[TASK] O vacancy near the interface of amorphous HfO2 on monolayer WS2, 1.1 Å into the amorphous HfO2 from interface 1, at a site bonded to 2 Hf (remark: one site in one model; one charge is only metastable; the defect moves or rebonds away from this site; a lower structure may be missing; the same calculation in HSE06 missed its lab check): +2/+1 transition energy above the valence-band top of single-layer WS2 = 3.73 eV